Calculated properties

With r2SCAN meta-GGA, we obtain for interstitial O at the metastable form of the coincidence interface of tetragonal MoSi2(110) with O-terminated α-quartz SiO2(0001) (most stable site, one solute atom per 1.59 nm², matched at 9:7 surface cells, rotated by 19°, SiO2 strained by 4.4% and 4%) (remark: an idealized interface, with no sites tried inside the SiO2; the partner has distorted; the clean interface may be only metastable; the host has moments that may be an artifact) a minimum O-Mo distance from the solute of 1.88 Å and an atoms-in-molecules (AIM) charge of the O solute atom of -1.34 e.
Calculations on rutile GeO2 (P42/mnm) with Nb on 6.25% of the Ge sites (2.2×10²¹ cm⁻³) (periodic array of neutral dopants, at the undoped r2SCAN lattice, no spin-orbit coupling) with r2SCAN meta-GGA (remark: not checked against measurements) yield an energy shift of the top of the valence band on doping, with the cores of the host atoms lined up of -0.034 eV, a remaining spectral weight at the top of the valence band of 99 %, a VBM weight on Nb of 0.1 %, a VBM spin splitting (minority − majority) of -0.002 eV, a conduction-band shift ΔE$_c$ relative to the undoped crystal, aligned at the host cores of 0.299 eV and an unfolded weight at the conduction band edge E$_c$ of 89 %.
With harmonic transition-state theory on r²SCAN+rVV10//rev-vdW-DF2, we obtain for the reaction Ru(CH3)Cp(CO)2* → RuCp(CO)2* + CH3* on Ru(0001) precovered with 10.1 O per nm² (lateral cell area: 1.59 nm²) (remark: the same calculation in rev-vdW-DF2 missed its lab check on clean surfaces' barriers; any barrier to entering the layer is left out; may be too fast, as any rise to the separated fragments isn't counted) a log10 of the reactive sticking coefficient at 300 °C, neglecting site blocking by the layer of -3.3.
With rev-vdW-DF2, we obtain for the band of the N-C stretch of CH3 bonded to N (mixed with the N-C stretch of CH2 bonded to C and N; C-C stretch of CH3 bonded to C; one mode per cell) at the reacting site after the step N-Hf(NH2)(NEtMe)2* + NH3 → N-Hf(NH2)2(NEtMe)* + HNEtMe (earlier: Hf(NEtMe)4 binds at N-H and loses NEtMe as HNEtMe, then NH3 replaces the grafted group's NEtMe with NH2, releasing HNEtMe) on β-Si3N4(0001) with 6.0 NH2 and 6.0 NH per nm² (1.5 nm² cell) (remark: the product may have lower forms) an avg. bond length (stretching bonds) of 1.457 Å.
With HSE06 at r²SCAN's lattice, we obtain for a silicon–nitrogen defect pair (Si$_\text{As}$–N$_\text{As}$) in zinc-blende GaAs (charge -1, Cs symmetry, local vibrational mode: the highest of 6) a harmonic mode frequency ω (64-site supercell, Brillouin zone sampled at one point) of 480 1/cm.
Calculations on an ordered monolayer of the thiol C12H23F3S (R-SH → RS* + H*, R = 12,12,12-trifluorododecyl, H* on a surface anion) on bare wurtzite ZnO(10-10) (3.98 molecules per nm², 2 per cell) with rev-vdW-DF2 (remark: this kind of calculation missed its lab check; such tilts were far too large) yield a mean θ$_{tilt}$ (tail axis to surface normal) of 46 deg.
With r2SCAN meta-GGA, we obtain for an O atom (bonded to 3 Ga; 2.65 Å from the defect) at interstitial H (charge -1; as H on metal; nearest metals Ga at 1.6 Å, Ga at 2.5 Å, Ga at 3.0 Å, Ga at 3.2 Å and Ga at 3.3 Å) in a-Ga$_2$O$_3$ (remark: such values missed their lab check; a learned potential made the glass; usually not the lowest form at this charge; includes a lasting rearrangement of the glass) a ¹⁷O quadrupolar coupling constant C_Q of 4.95 MHz and a quadrupolar asymmetry of 0.58.
With r2SCAN meta-GGA, we obtain for interstitial H (charge +1) in amorphous ternary oxide containing indium and gallium in a mole ratio of 1 to 1 (remark: not checked against measurements; a learned potential made the glass; without the cell's charged background, about 0.2 eV higher per unit of positive charge; with the core hole its sign may differ; some sites include a lasting rearrangement of the glass) an initial-state O 1s binding energy shift (averaged over non-hydroxyl O within 4 Å of the defect, relative to the same atoms in the defect-free structure, mean of 32 sites) of 0.12 eV, a lowest of 32 per-site averages of the initial-state O 1s XPS binding energy shift for non-hydroxyl oxygen within 4 Å of the defect, with respect to the same atoms in its absence of -0.04 eV and an initial-state ΔE$_B$(O 1s) (mean for non-hydroxyl O within 4 Å of the defect, referenced to the same atoms in the defect-free cell, highest of 32 sites) of 0.27 eV.